Calculated properties

At the HSE06+D3(BJ) level, a sheet of Zr3VSe8 in R-3m (1 layer) (remark: doubtful) shows a CBM depth below vacuum of 5.51 eV.
At the r2SCAN+D3(BJ) level, a 2D form of Mo5S7SeTe2 in Cm, monoclinic (2-layer slab) (remark: doubtful) shows a CBM depth below vacuum of 4.29 eV.
According to HSE06, the HgZn2S3(010) surface in Fdd2, orthorhombic (film 17.6 angstroms in thickness) has a CBM depth below vacuum of 4.13 eV.
According to r2SCAN, the Li2SrGeS4(100) surface in I-42m, tetragonal (film 16.3 angstroms in thickness) has a CBM depth below vacuum of 4.13 eV.
At the HSE06 level, the (10-10) surface of AcOH in R-3m (6.0 Å film) shows a CBM depth below vacuum of 1.86 eV.
According to r2SCAN, the Cs2SiH6(110) surface in Fm-3m, cubic (film 5.9 angstroms in thickness) has a CBM depth below vacuum of 1.46 eV.
According to r2SCAN, the Gd2S3(001) surface in Pnma, orthorhombic (film 22.6 angstroms in thickness) has a CBM depth below vacuum of 3.51 eV.
According to SOGGA, the SrCuSeF(100) surface in P4/nmm, tetragonal (film 6.0 angstroms in thickness) has a CBM depth below vacuum of 2.39 eV.
According to rVV10, a 2D form of MgSnAt4 in C2/m, monoclinic (2-layer slab) has a CBM depth below vacuum of 3.77 eV.
According to r2SCAN+D4, the ordered AlP0.5As0.5(11-20) surface in R-3m, rhombohedral (film 7.2 angstroms in thickness) has a CBM depth below vacuum of 4.80 eV.
According to TPSS, the Sr2RuH6(110) surface in Fm-3m, cubic (film 10.6 angstroms in thickness) has a CBM depth below vacuum of 1.74 eV.
At the AM05 level, the ordered In0.5Ga0.5As(100) surface in P-4m2, tetragonal (film 18.7 angstroms in thickness) shows a CBM depth below vacuum of 4.17 eV.
According to PBEsol, the CsVCl6(010) surface in C2/m, monoclinic (film 13.8 angstroms in thickness) has a CBM depth below vacuum of 6.18 eV.
At the WC level, the GaAlAsSb(100) surface in Pmm2, orthorhombic (film 18.8 angstroms in thickness) shows a CBM depth below vacuum of 3.98 eV.
At the PBEsol level, a film with its surfaces parallel to the (100) planes of ordered Cd0.6Zn0.4S (~8 Å thick ({110} of the parent cubic lattice), outermost S replaced by Se) shows a CBM depth below vacuum of 4.02 eV.
According to BEEF-vdW, a film with its surfaces parallel to the (010) planes of SrNiF4 (approximately 7 Å thick, indexed in the ordered unit cell, with Br on the outermost F sites) has a CBM depth below vacuum of 6.00 eV.